Calculations on Bi2O2Te in I4/mmm, #139 (in the Bi2O2Se lattice) with PBE+D3(BJ) yield a shear modulus (Hill average) of 52.61 GPa, a Young's modulus (Hill average) of 136.4 GPa, an elastic constant C11 of 182.3 GPa, an elastic constant C12 of 111.1 GPa, an elastic constant C13 of 76.25 GPa and an elastic constant C33 of 138.7 GPa.
Calculations on MgBeS4 in P2_1/c, #14 with PET-OMAD-S (machine-learned potential) yield a shear modulus (Hill average) of 49.55 GPa, a Young's modulus (Hill average) of 122.3 GPa, a Poisson's ratio (Hill average) of 0.234, a longitudinal speed of sound in a polycrystal of 7.141 km/s, a transverse speed of sound in a polycrystal of 4.208 km/s and an elastic Debye temperature of 551.2 K.
Calculations on Al4Se3S in P3m1, #156 (in the Ga4Se3S lattice) with PET-MAD-S 1.6+D3(BJ) (machine-learned potential) yield a shear modulus (Hill average) of 20.36 GPa, a Young's modulus (Hill average) of 51.42 GPa, an elastic constant C11 of 107.7 GPa, an elastic constant C12 of 31.93 GPa, an elastic constant C13 of 14.12 GPa and an elastic constant C33 of 37.92 GPa.
With Stillinger-Weber (force field), we obtain for CdZnTe2 in R3m, #160 a shear modulus (Hill average) of 20.38 GPa, a Young's modulus (Hill average) of 53.63 GPa, an elastic constant C11 of 83.65 GPa, an elastic constant C12 of 36.69 GPa, an elastic constant C13 of 30.83 GPa and an elastic constant C33 of 73.91 GPa.
Calculations on GeSi11 in P3m1, #156 with GFN1-xTB (tight binding) yield a shear modulus (Hill average) of 45.57 GPa, a Young's modulus (Hill average) of 115.6 GPa, an elastic constant C11 of 150.7 GPa, an elastic constant C12 of 53.07 GPa and an elastic constant C13 of 45.33 GPa.
Calculations on HfSiC2 in P-4m2, #115 with PBE yield a shear modulus (Hill average) of 43.49 GPa, a Young's modulus (Hill average) of 120.0 GPa, an elastic constant C11 of 310.4 GPa, an elastic constant C12 of 58.85 GPa, an elastic constant C13 of 122.8 GPa and an elastic constant C33 of 274.4 GPa.
With PET-OMat-S (machine-learned potential), we obtain for Al4Ga4P5As3 in Cm, #8 a shear modulus (Hill average) of 44.30 GPa, a Young's modulus (Hill average) of 110.4 GPa, a Poisson's ratio (Hill average) of 0.246, a Vickers hardness (empirical estimate) of 6.690 GPa, a longitudinal speed of sound in a polycrystal of 6.010 km/s and a transverse speed of sound in a polycrystal of 3.490 km/s.
With MACE-MPA-0 (machine-learned potential), we obtain for ScAl3O6 in R3, #146 a shear modulus (Hill average) of 112.4 GPa, a Young's modulus (Hill average) of 285.0 GPa, an elastic constant C11 of 392.9 GPa, an elastic constant C12 of 158.7 GPa, an elastic constant C13 of 107.1 GPa and an elastic constant C33 of 325.3 GPa.